Calculations on the mean spectrum of 32 random O atoms in amorphous InGaZnO₄ with a low mass density of 5.24 g cm⁻³ (defects: none, broadening: 1 eV, energy calibration: ZnO peak (expt.)) with LAK with a full core hole on r2SCAN geometries (remark: not checked against measurements; a learned potential made the glass) yield a peak cross-section of the O K-edge absorption (the only peak) of 0.92 Mb.